DFT results

crystal & system & functional & average Nb–Cl bond length [Å] & average Nb–P bond length [Å] & mean bridged Nb-Nb distance [Å] & closest approach of chlorine and hydrogen atoms in different molecules [Å] & closest approach of carbon and hydrogen atoms in different molecules [Å] & shortest intermolecular hydrogen–hydrogen contact distance [Å] \\
\hline
solid Nb2(C6H7P)4Cl8 (C6H7P has SMILES Pc1ccccc1) & molecular crystal, space group Pbca, 4 formula units per primitive cell & rev-vdW-DF2 & 2.536 & 2.627 & 2.785 & 2.63 & 2.70 & 2.17 \\